At the r2SCAN meta-GGA level, W substituting for V in VNi7 (space group Fm-3m) (1 in 4) (remark: doubtful) shows a D(E) averaged from about 0.4 eV below to about 0.4 eV above EF of 1.067 states/eV per atom, a spin polarisation of the electronic states near the Fermi level of -57.14 %, a net μ_spin per cell of 8.63 μ_B and a largest on-site spin moment of 0.969 μ_B. At the DFT (PBEsol) level, neutral antisite Ag on the Sb sublattice in Ba₃AgSb₂O₉ (space group #164) (supercell size: 45 atoms) (remark: doubtful: a missing or small moment may come from starting with too little spin, or none) shows a D(E) averaged from about 0.4 eV below to about 0.4 eV above EF of 0.218 states/eV per atom. According to PBEsol+SOC, a C dopant on a N site (site 3 of 4) in NbW₃Al₂N₆ (space group #146) (16.7% C doping) has a D(E) averaged from about 0.4 eV below to about 0.4 eV above EF of 0.381 states/eV per atom. At the DFT (PBEsol) level, a neutral In vacancy in Nb2In (space group I4/mmm) (27-atom cell) shows a D(E) averaged from about 0.4 eV below to about 0.4 eV above EF of 0.880 states/eV per atom. According to AM05, a neutral Si-on-Ta antisite (9-fold site) in Ta2Si (space group Pnma) (24-atom cell) has a D(E) averaged from about 0.4 eV below to about 0.4 eV above EF of 0.376 states/eV per atom. According to DFT (PBEsol), a Ru dopant on a Cr site in rock-salt chromium nitride (sublattice concentration 1/16) (remark: not the ground state) has a D(E) averaged from about 0.4 eV below to about 0.4 eV above EF of 0.991 states/eV per atom, a spin polarisation of the electronic states near the Fermi level of 48.47 %, a net μ_spin per cell of 29.43 μ_B and a largest on-site spin moment of 1.799 μ_B. At the HSE06 hybrid DFT level, TaW₅Au₂ (space group #115) shows a D(E) averaged from about 0.4 eV below to about 0.4 eV above EF of 0.672 states/eV per atom. According to HSE12s, a Zn dopant on a Ni site in Ni₄Si (space group #87) (25% Zn doping) has a D(E) averaged from about 0.4 eV below to about 0.4 eV above EF of 0.288 states/eV per atom. According to HSE06 hybrid DFT, a neutral Ga vacancy (site 2 of 5) in Ca2Ga7Ge (space group P-4m2) (30-atom cell) has a D(E) averaged from about 0.4 eV below to about 0.4 eV above EF of 0.234 states/eV per atom. At the SG4 level, ZnSnBiSb (space group Cc) shows a D(E) averaged from about 0.4 eV below to about 0.4 eV above EF of 0.099 states/eV per atom. At the LAK level, Mg₆Si₃Ge (space group #38) shows a D(E) averaged from about 0.4 eV below to about 0.4 eV above EF of 0.253 states/eV per atom. According to r2SCAN meta-GGA, a P dopant on a Ge site (site 7 of 7) in Ge₇Si₅C₂ (space group #160) (14.3% P doping) has a D(E) averaged from about 0.4 eV below to about 0.4 eV above EF of 0.121 states/eV per atom. At the HSE06 hybrid DFT level, Ta₂TiW₃Mo₁₀ (space group #47) shows a D(E) averaged from about 0.4 eV below to about 0.4 eV above EF of 0.389 states/eV per atom. At the DFT-LDA level, Au₅Sn (space group #155) shows a D(E) averaged from about 0.4 eV below to about 0.4 eV above EF of 0.273 states/eV per atom. At the HSE06 hybrid DFT level, a Cd dopant on an Al site (site 3 of 3) in RuNi₄Al₅ (space group #123) (sublattice concentration 1/20) shows a D(E) averaged from about 0.4 eV below to about 0.4 eV above EF of 0.314 states/eV per atom. According to DFT (PBEsol), a Nb dopant on a U site in UNi₂Ge₂ (space group #139) (sublattice concentration 1/6) has a D(E) averaged from about 0.4 eV below to about 0.4 eV above EF of 1.513 states/eV per atom, a spin polarisation of the electronic states near the Fermi level of 9.16 %, a net μ_spin per cell of 2.364 μ_B and a largest on-site spin moment of 1.830 μ_B. According to r2SCAN meta-GGA, an O dopant on a N site in Ca₄Sn₂N (space group #141) (sublattice concentration 1/4) has a D(E) averaged from about 0.4 eV below to about 0.4 eV above EF of 0.456 states/eV per atom. According to HSE03, Ba₈AuN₂ (space group #2) has a D(E) averaged from about 0.4 eV below to about 0.4 eV above EF of 0.775 states/eV per atom. At the DFT (PBEsol) level, neutral N at an interstitial site in Hf₃B₂Bi (space group #194) (supercell size: 36 atoms) shows a D(E) averaged from about 0.4 eV below to about 0.4 eV above EF of 0.387 states/eV per atom. According to DFT (PBEsol), an Au dopant on a Zn site (site 2 of 3) in Sr₂Zn₄In₃Ge (space group #21) (sublattice concentration 1/12) has a D(E) averaged from about 0.4 eV below to about 0.4 eV above EF of 0.372 states/eV per atom. According to r2SCAN meta-GGA, Sc5SbTe4 (space group I4/m) has a D(E) averaged from about 0.4 eV below to about 0.4 eV above EF of 0.698 states/eV per atom. According to GFN1-xTB (tight binding), a neutral Zr-site vacancy (site 1 of 3) in Zr₂S₃ (space group #148) (supercell size: 40 atoms) (remark: doubtful: it relaxed to a cell whose proportions differ from the given one's by over 8%) has a D(E) averaged from about 0.4 eV below to about 0.4 eV above EF of 2.528 states/eV per atom. According to r2SCAN meta-GGA, Hf3Pt2Ag3 (space group P-62m) has a D(E) averaged from about 0.4 eV below to about 0.4 eV above EF of 0.492 states/eV per atom, a modulus of rigidity (Hill average) of 51.02 GPa, an E_VRH of 136.4 GPa, an elastic tensor component C11 of 210.2 GPa, an elastic tensor component C12 of 113.6 GPa and an elastic tensor component C13 of 106.2 GPa. At the r2SCAN meta-GGA level, a neutral Pd vacancy (site 1 of 3) in FePd3 (space group I4/mmm) (32-atom cell) shows a D(E) averaged from about 0.4 eV below to about 0.4 eV above EF of 0.638 states/eV per atom, a spin polarisation of the electronic states near the Fermi level of -43.18 %, a net μ_spin per cell of 34.54 μ_B and a largest on-site spin moment of 3.581 μ_B. According to SCAN+rVV10, an Y dopant on a Ca site in CaSc₂Pt₃ (space group #123) (sublattice concentration 1/4) has a D(E) averaged from about 0.4 eV below to about 0.4 eV above EF of 0.478 states/eV per atom. According to DFT-LDA, Ca3MgCuSe5 (space group Imm2) has a D(E) averaged from about 0.4 eV below to about 0.4 eV above EF of 0.435 states/eV per atom. According to DFT (PBEsol), Si substituting for As (site 3 of 4) in Hf2Zr2Ni3As8 (space group P-4m2) (6.25% Si) has a D(E) averaged from about 0.4 eV below to about 0.4 eV above EF of 0.470 states/eV per atom. According to DFT (PBEsol), YIrPtSi₂ (space group #129) has a D(E) averaged from about 0.4 eV below to about 0.4 eV above EF of 0.332 states/eV per atom. At the DFT (PBEsol) level, a W dopant on a Ga site in Ti₂GaC MAX phase (space group #194) (sublattice concentration 1/8) shows a D(E) averaged from about 0.4 eV below to about 0.4 eV above EF of 0.526 states/eV per atom. According to BEEF-vdW, Co5Ni4Cu2Ag (space group Cm) has a D(E) averaged from about 0.4 eV below to about 0.4 eV above EF of 1.043 states/eV per atom, a spin polarisation of the electronic states near the Fermi level of -68.29 % and a largest on-site spin moment of 1.674 μ_B. According to OFR2, PdPtCu5 (space group Cm) has a D(E) averaged from about 0.4 eV below to about 0.4 eV above EF of 0.369 states/eV per atom. According to DFT (PBEsol), Sb substituting for Sn in HfPd9Sn2 (space group P4/mmm) (1 in 4) has a D(E) averaged from about 0.4 eV below to about 0.4 eV above EF of 0.262 states/eV per atom.